Computed values

r2SCAN+rVV10 run on CsAgCu2S2 in C2/m finished: unsigned quadrupole coupling constant (QCC) of S = 6.28 MHz, max. NQR freq. (S) = 3.17 MHz
DFT-r2SCAN run on Hf4ZnAlC2 in P-6m2 finished: unsigned quadrupole coupling constant (QCC) of Al = 18.1 MHz, max. NQR freq. (Al) = 5.42 MHz, carbon electric field gradient (Vzz) = 0.28 ×10²¹ V/m², carbon electric field gradient (EFG) asymmetry parameter = 0.00
DFT-r2SCAN run on Rb2BeSiO4 in Fddd finished: unsigned quadrupole coupling constant (QCC) of O = 2.14 MHz, max. NQR freq. (O) = 0.620 MHz
r2SCAN+rVV10 run on CsErGeSe3 in P2_1/m finished: unsigned quadrupole coupling constant (QCC) of Ge = 39.9 MHz, max. NQR freq. (Ge) = 6.59 MHz
DFT-r2SCAN run on SrBeTh2N4 in Cmcm finished: unsigned quadrupole coupling constant (QCC) of Be = 1.42 MHz, max. NQR freq. (Be) = 0.717 MHz, thorium electric field gradient (Vzz) = 22.0 ×10²¹ V/m², thorium electric field gradient (EFG) asymmetry parameter = 0.09, unsigned quadrupole coupling constant (QCC) of Th = 1653 MHz, max. NQR freq. (Th) = 495 MHz
r2SCAN+U run on Sr2La2CuMnO8 in Pmmm finished: unsigned quadrupole coupling constant (QCC) of La = 56.6 MHz, max. NQR freq. (La) = 12.1 MHz, copper electric field gradient (Vzz) = -13.4 ×10²¹ V/m², copper electric field gradient (EFG) asymmetry parameter = 0.25, unsigned quadrupole coupling constant (QCC) of Cu = 71.2 MHz, max. NQR freq. (Cu) = 35.9 MHz
DFT-r2SCAN run on Na2Al(CO3)(PO4) in P2_1/m finished: unsigned quadrupole coupling constant (QCC) of Al = 2.11 MHz, max. NQR freq. (Al) = 0.575 MHz, carbon electric field gradient (Vzz) = 2.96 ×10²¹ V/m², carbon electric field gradient (EFG) asymmetry parameter = 0.35, phosphorus electric field gradient (Vzz) = -1.80 ×10²¹ V/m², phosphorus electric field gradient (EFG) asymmetry parameter = 0.09
DFT-r2SCAN run on Ca2Pd3Ga2 in C2/m finished: unsigned quadrupole coupling constant (QCC) of Ga = 23.1 MHz, max. NQR freq. (Ga) = 11.7 MHz